Calculated properties

| formula | space group | functional | result | measured |
|---|---|---|---|---|
| monoclinic copper titanium oxide CuTi2O5 | C2/c | r²SCAN+U | shear modulus G 68 GPa; Young's modulus 180 GPa | - |
| Mg2InO4 | P21/m | r2SCAN | magnetic moment 0.00 μ_B/atom | - |
| orthorhombic Zn2SbAs | P212121 | r²SCAN+rVV10 | magnetic moment 0.00 μ_B/atom | - |
| SrFe2SiO5 | P212121 | r²SCAN+U | magnetic moment 0.00 μ_B/atom | - |
| hexagonal vanadium osmium iridium boride V9Os3Ir2B22(10-10) surface | P-6m2 | r2SCAN | surface energy σ 3.46 J/m² | - |
| tetragonal AlPO4 | I4/m | r2SCAN | calculated density 2.61 g/cc; decomposition energy (negative if stable) 318 meV/atom; E_coh per atom 5.60 eV/atom | AlPO4 (rhombohedral): density = 2.56 g/cm³ (298 K) |
| tetragonal Be4P2S | I-4m2 | r²SCAN+rVV10 | calculated density 2.30 g/cc; decomposition energy (negative if stable) 12 meV/atom; E_coh per atom 4.25 eV/atom | - |
| cubic LaSc(BH4)6 | Fm-3 | r2SCAN | volume 10.5 Å^3/atom | - |
| trigonal CSb3 | P321 | r²SCAN+rVV10 | volume 26.1 Å^3/atom | - |
| cubic cobalt manganese selenide Co4MnSe8 | F-43m | r2SCAN | ferromagnetic stabilization energy at fixed geometry 45.6 meV per magnetic atom; change in the magnetic energy difference (antiparallel minus parallel) per 1% volume increase 0.89 meV per magnetic atom; ratio of local moment magnitudes in the ferromagnetic state to those in the antiferromagnetic state 1.02; excess volume ΔV/V of the FM configuration over the antiparallel configuration 0.08 % | - |
| tetragonal MnCoAsF | P4/nmm | r²SCAN+rVV10 | volume 13.6 Å^3/atom | - |
| monoclinic gallium niobium oxide GaNbO3 | P21/c | r2SCAN | calculated lowest direct bandgap 0.78 eV | - |